Simulation summary

| Formula | Symmetry | System | Theory | Remark | Result |
|---|---|---|---|---|---|
| Dy2Al2TeSe5 | Amm2 | - | HSE | 4f levels left out | calculated smallest direct band-gap energy E_g,dir 1.07 eV |
| RhIrSe3 | R-3 | - | r2SCAN+rVV10 | - | formation energy -0.4 eV/atom |
| BaIr₄B₄ | P4₂/n | - | r²SCAN | - | G 89 GPa; Young's modulus of elasticity 236 GPa |
| HgAl₂SiP₄(110) surface | I-42m | - | r²SCAN | - | surface energy 0.9 J/m^2 |
| Ge₄Te₃Se | R3m | - | r2SCAN+rVV10 | - | G 27 GPa; Young's modulus of elasticity 65 GPa |
| GeSi3C4 | Pmn21 | - | evGW0 | - | calculated electronic band gap 3.6 eV |
| Ba₆CoIn₂Ta₃O₁₈(10-14) surface | R-3m | spin-restricted | r2SCAN+rVV10 | - | ionization potential (IP) 4.0 eV |
| Rb₇NbBi₂Sb₂ | P2₁ | temperature: 300 | Boltzmann equation in PET-MAD, on a structure that the potential relaxed and DFT didn't | - | fractional contribution of the wave-like channel to κ_ph at T = 300 K from the BTE using a machine-learning potential (MLP) 50.22 %; Γ_4ph/Γ_total of heat-carrying modes (300 K, BTE, ML potential) 13.9 %; Λ at κ_cum/κ_L = 0.5 (MLP-based phonon BTE, 300 K) 7.6 nm; aa component of the lattice thermal conductivity tensor at 300 K (phonon Boltzmann equation, ML interatomic potential) 0.19 W/m·K; κ_L along b at 300 K (BTE, MLIP) 0.20 W/m·K; lattice thermal conductivity κ_L in the c direction at 300 K from the phonon BTE with a machine learning interatomic potential 0.20 W/m·K |
| MnNiAs(11-21) surface | P-62m | - | r²SCAN | - | surface energy 1.0 J/m^2 |
| RbBaTiTaO6 | Cmc21 | - | r²SCAN | - | formation energy -3.1 eV/atom |
| beryllium phosphorus nitride | I-42d | - | r²SCAN | - | cell volume per atom 9 Å³ per atom |
| YFe₃RhAs₁₂ | P2/c | - | r²SCAN | - | cell volume per atom 17 Å³ per atom |